We ran DFT-PBEsol on Li₂BaMg₂Ga₂ (No. 166) (on the lattice of Li2BaMg2Si2) and found that its calculated band gap is 0.00 eV.
We ran DFT-PBEsol on RbAgSe (No. 129) and found that its calculated band gap is 0.38 eV.
We ran ωB97X on rutile tin dioxide (+1.5% biaxial strain in the (100) plane, other dimensions held) and found that its calculated band gap is 7.39 eV. Experimentally, SnO2 (P42/mnm) has a band gap of 3.7 eV (n-type).
We ran DFT-PBEsol on AgYS₂ (No. 141) and found that its calculated band gap is 0.59 eV.
We ran HSE12s on CdZn₄S₃Te₂ (No. 160) (at 1 GPa) and found that its calculated band gap is 1.36 eV.
When Cs₂CaCd₂S₄ (No. 12) is calculated with evGW0@r²SCAN, the calculated band gap is 3.58 eV.
When molybdenum difluoride dioxide (MoO₂F₂) (No. 26) is calculated with hybrid DFT (HSE06), the calculated band gap is 4.04 eV.
We ran HSEsol on FrLaS₂ (No. 194) and found that its calculated band gap is 3.26 eV.
We ran BEEF-vdW on Ti₂VAu (No. 40) and found that its calculated band gap is 0.00 eV.
We ran hybrid DFT (HSE06) on In5AsP2SO2 (Pmm2) and found that its calculated band gap is 0.24 eV.
We ran hybrid DFT (HSE06) on HfTaZn (Fmmm) and found that its calculated band gap is 0.00 eV.
When ZrTa2Rh9 (P-3m1) (+1% uniaxial strain along [11-20]) is calculated with r²SCAN+SOC, the calculated band gap is 0.00 eV.
When Sr₂MgB₂S₆ (No. 12) is calculated with hybrid DFT (HSE06), the calculated band gap is 2.59 eV.
We ran HSE12s on Co₆ZnGaGe₄ (No. 191) (remark: doubtful: the cell isn't fully relaxed) and found that its calculated band gap is 0.00 eV.
When gamma′-Pt₃Al is calculated with OFR2, the calculated band gap is 0.00 eV.
When Au₆CdAg (No. 65) is calculated with MS-B86bl, the calculated band gap is 0.00 eV.